| Formula | Symmetry | Case | Theory | Result |
|---|---|---|---|---|
| TiSn$_2$S$_4$Se$_2$ | P3m1 | - | r²SCAN+D3(BJ) | effective mass of electrons 0.88 m_0 |
| ordered Sn$_{0.375}$Si$_{0.125}$Ge$_{0.5}$ | P3m1 | under uniaxial strain of +3% in the [0001] direction, other dimensions fixed | r²SCAN+rVV10 | electronic DOS in a window of about ±0.2 eV centered on the Fermi energy 0.177 states/eV per atom |